Compound; System; Method; Remark; Work function with the adsorbate [eV]
clean Ru(0001); intact adsorbed (2,4-dimethylpentadienyl)(ethylcyclopentadienyl)ruthenium, 0.99 nm⁻² coverage; r²SCAN on r²SCAN+rVV10 geometries; partly dissociated, with a bond stretched by over 18%; 3.26